At the r²SCAN+rVV10 level, a Ge DB backed by three Ge atoms near the Ge(001)/SiO₂ interface (1.1 Å into the Ge from interface 2, total charge 0, reaction: Ge• + H2 → Ge-H + H) (remark: one path at one site in one model; the end was held apart, and is no minimum; not checked against measurements) shows an energy of the final state relative to the neutral dangling bond alone and H2 in the gas of 1.39 eV.
According to r²SCAN, cleavage fracture on a (0001) plane decorated with Ti_Ru substitutional defects in hexagonal Ru (P6₃/mmc, hexagonal) (3.95 Ti per nm² or 1 per 4 primitive cells of the plane, neutral cell, cut between atomic planes 2.13 Å apart) (remark: not checked against measurements) has a change in the rigid work of separation per Ti atom (from the pure crystal's) of -0.20 eV, a peak traction (in rigid separation) of 37.8 GPa and a relative change in the peak traction (from the pure crystal's) of -4.6 %.